DFT results

AlZnCu2Se4 (space group I-42m), Si atom occupying an Al lattice site (Si_Al), on 1 of 4 sublattice sites | r²SCAN | unit cell dimension a: 5.520 Å | cell parameter along the c axis: 11.28 Å | average nearest-neighbor distance at the 4-coordinate dopant site: 2.323 Å | volumetric strain based on volume per atom: -0.450 %
Bi2FeZr3Hf3 (space group P31m), Ti atom occupying a Zr lattice site (Ti_Zr), on 1 of 9 sublattice sites | r²SCAN | unit cell dimension a: 7.816 Å | cell parameter along the c axis: 3.671 Å | average nearest-neighbor distance at the 13-coordinate dopant site: 3.237 Å | volumetric strain based on volume per atom: -0.448 %